Computed values

Formula, Space group, Case, Method, Result, observed
Ti5NbSb2, "P-4m2, No. 115", -, r2SCAN meta-GGA, N(E) within ~0.4 eV of E_F 1.310 states/eV per atom, -
L12 CrPt3, -, -, HSEsol, N(E) within ~0.4 eV of E_F 0.908 states/eV per atom; spin polarization near the Fermi level 42.31 %; maximum atom-resolved spin moment 3.367 μ_B, "ordered moment = 2.22 μB (for Cr, 300 K, ordered alloy)"
Zr2PtPdCu2In2, "P-4m2, No. 115", "neutral In on the Pd site, 32 atoms/cell", HSE06 hybrid DFT, N(E) within ~0.4 eV of E_F 0.207 states/eV per atom, -
TiTaW4, Cmmm, -, r2SCAN+D3(BJ), N(E) within ~0.4 eV of E_F 0.675 states/eV per atom, -
Ti2RhC, "R-3m, No. 166", "neutral Rh vacancy defect, 28 atoms/cell", r2SCAN+SOC, N(E) within ~0.4 eV of E_F 0.625 states/eV per atom, -
WTiC2, Pmm2, "neutral C vacancy (next to 4 Ti and 2 W), 32-atom cell", r2SCAN+D3(BJ)-ATM+SOC, N(E) within ~0.4 eV of E_F 0.674 states/eV per atom, -
HfTi2SnS8, "C2/m, No. 12", "Sb-for-S substitution (next to 1 Hf and 2 Ti), 1 out of 32", BEEF-vdW, N(E) within ~0.4 eV of E_F 0.315 states/eV per atom, -
La2Pd2Au3, "C2/m, No. 12", "neutral Pd on the Au site (12-fold site), 28 atoms/cell", HSE06 hybrid DFT, N(E) within ~0.4 eV of E_F 0.374 states/eV per atom, -